Crystal; Space group; Case; Theory; Lowest Γ-point phonon frequency excluding acoustic modes (imaginary reported as negative) [1/cm]
MgAgP; P4/nmm; -; PBEsol; 64.79
MnNiSn; P63/mmc; -; r2SCAN; 82.89
Co5Ta; P-62m; -; EAM (force field); 134.6
Cd3HgSe8Zn4; R3m; -; PET-OMat-S (machine-learned potential); 18.11
ScCa2TaO6; Fm-3m; -; BEEF-vdW; -216.0
ZrMo2SiC4; P3m1; -; PET-OMAD-S (machine-learned potential); 92.27
AuInNi2Sn4; P-3m1; -; PBEsol; 56.08
IrTa; Cmcm; -; PBEsol; 101.0
Hg3Pt2Se2Te3; C2/m; -; PET-OMat-S (machine-learned potential); 16.58
AlIn2P2Sb; P-3m1; -; PET-OMat-S (machine-learned potential); 59.62
Au6Hf3TiZr2; Cmm2; -; PET-MAD-S 1.6 (machine-learned potential); 51.79
ordered Hf1.5Ti0.5O; C2/m; -; PBEsol; 108.0
CO2; Pbcn; -2.25% biaxial (100) strain at constant perpendicular cell length; HSE06+D3; 21.53
AuCuInSn2; P3m1; -; PBEsol; 58.64
C13H12N2O2; P-1; external pressure of 2 GPa; HSE06+D3(BJ); 59.91
PtSbSe; Pmn21; -; r2SCAN; 68.51